Calculated properties

At the DFT-PBEsol level, the (001) surface of LaRh2B2 (I4/mmm) shows an E$_{surf}$ of 1.6 J/m^2.

According to DFT-r2SCAN, the (101) surface of AlThF7 (P212121) has an E$_{surf}$ of 0.7 J/m^2.

At the DFT-r2SCAN level, AgSbSiO$_{5}$(22$\bar{1}$) surface (C2/c) shows an E$_{surf}$ of 1.2 J/m^2.

According to r²SCAN+rVV10, Rh$_{9}$As$_{8}$(210) surface (Fm$\bar{3}$m) has an E$_{surf}$ of 1.2 J/m^2.

According to DFT-r2SCAN, Ti$_{2}$V$_{2}$C$_{3}$(31$\bar{1}$) surface (C2/m) has an E$_{surf}$ of 2.1 J/m^2.

According to r²SCAN+rVV10, SnGe$_{8}$(2$\bar{1}$$\bar{1}$1) surface (P$\bar{3}$) has an E$_{surf}$ of 1.2 J/m^2.

According to r²SCAN+rVV10, Ag$_{3}$Al$_{5}$S$_{9}$(010) surface (Cc) has an E$_{surf}$ of 0.8 J/m^2.

According to DFT-r2SCAN, Al$_{2}$GeC(10$\bar{1}$0) surface (P6$_{3}$/mmc) has an E$_{surf}$ of 1.2 J/m^2.

According to r²SCAN+rVV10, Zn$_{6}$As$_{3}$Br$_{2}$Cl(061) surface (Pbam) has an E$_{surf}$ of 0.5 J/m^2.

At the DFT-r2SCAN level, Zr$_{2}$TaSi(100) surface (P4$_{2}$/n) shows an E$_{surf}$ of 1.9 J/m^2.

At the r²SCAN+rVV10 level, Na$_{6}$SrTh$_{6}$F$_{30}$(11$\bar{2}$0) surface (R$\bar{3}$) (remark: perhaps lowered by a distortion) shows an E$_{surf}$ of 0.8 J/m^2.

At the r²SCAN+rVV10 level, Ga$_{4}$AsPS$_{3}$(100) surface (Pca2$_{1}$) shows an E$_{surf}$ of 0.6 J/m^2.